Calculated properties

r2SCAN run on amorphous In-Ga-Zn oxide (In:Ga:Zn = 5:1:6), O atom (bonded to 2 In and 2 Zn; 3.40 Å from the defect) at interstitial H (charge -1; as a hydroxyl; nearest metals Zn at 2.3 Å, In at 2.5 Å, Ga at 2.8 Å, In at 3.0 Å and Zn at 3.2 Å) (remark: such values missed their lab check; a learned potential made the glass; it may ionize in a larger cell; metals trap two of the electrons, and in HSE06 such forms are almost never as stable as charge +1; includes a lasting rearrangement of the glass) finished: C_Q(¹⁷O) = -3.05 MHz, electric-field-gradient (EFG) asymmetry η = 0.84
LAK on r2SCAN geometries run on amorphous gallium zinc oxide with an atomic Ga:Zn ratio of 5:1, Ga atom (neighbours O at 1.84, 1.84 and 1.86 Å; H at 1.62 Å; nearest metal Ga at 3.05 Å; 1.62 Å from the defect) at an O vacancy with one H 2.2 Å away (charge -1; as H on metal; the missing O was bonded to 2 Ga and 1 Zn; the metals nearest to the vacant site are Ga at 1.6 Å, Ga at 1.7 Å, Zn at 2.4 Å, Ga at 3.0 Å and Ga at 3.1 Å) (remark: such values missed their lab check; a learned potential made the glass; metals trap two of the electrons; the sign means little, as η is near 1) finished: ⁷¹Ga quadrupole coupling C_Q (eQV_zz/h) = -6.2 MHz, electric-field-gradient (EFG) asymmetry η = 0.91
PBEsol run on an uncharged 180° domain wall in an SnS-type monolayer of Sn2SSe (Sn and S above, Sn and Se below), started on a row with a lower metal, two walls per 6 cells (remark: not checked against measurements; the wall may be at a saddle, and functionals differ widely) finished: domain wall energy (negative if stripe domains are favored) = 9.08 meV/Å, ratio of the peak polar displacement between domain walls to that of the monodomain layer = 0.68
HISS run on F on O's site in amorphous In-Ga-Zn oxide (In:Ga:Zn = 2:1:3), at an O site originally bonded to Zn at 1.89 Å, In at 2.05 Å, In at 2.12 Å (remark: a learned potential made the glass; not checked against measurements; one site in one model) finished: Fermi level, counted upwards from the conduction band minimum, at which the ion takes two electrons and parts into a neutral O vacancy and a distant ion (charge +1) = 0.78 eV
r2SCAN + T-matrix run on 4H-SiC (space group P63mc), interstitial Mn, 4H polytype, charge +1 (remark: not checked against measurements; the defect's scattering is probably a little low; a charged defect's resonance can depend on the cell's size) finished: lowest frequency of resonant phonon scattering, identified from phase shifts, sharp or broad = 8.8 THz
r2SCAN run on Nb (space group Im-3m), Y on Nb's site (remark: the same calculation in PBEsol missed its lab check) finished: isotropic elastic dipole (positive for lattice expansion) = 10.8 eV
transition-state theory on rev-vdW-DF2 with r2SCAN+rVV10's prefactor run on Sb/GaN(10-10) (single adatom, bare surface) (remark: the same calculation in r2SCAN+rVV10 missed its lab check on barriers; the prefactor is assumed, and may be tenfold off) finished: adatom hop rate per path along the second-easiest diffusion direction at 25 °C = 4e-15 s⁻¹, adatom hop rate per path along the second-easiest diffusion direction at 100 °C = 9.8e-10 s⁻¹, adatom hop rate per path along the second-easiest diffusion direction at 250 °C = 0.0013 s⁻¹, adatom hop rate per path along the second-easiest diffusion direction at 400 °C = 3.4 s⁻¹
DD-r2SCAN run on beta-silicon nitride, V_N–Hf_Si pair, on the N site with 3 Si neighbours at a mean 1.73 Å, net spin 0 μB at charge -1 and 1 μB at charge -2, in a metastable form at charge -2 finished: E(-/2-) - E_VBM = 5.58 eV, E_CBM - E(-/2-) = 1.37 eV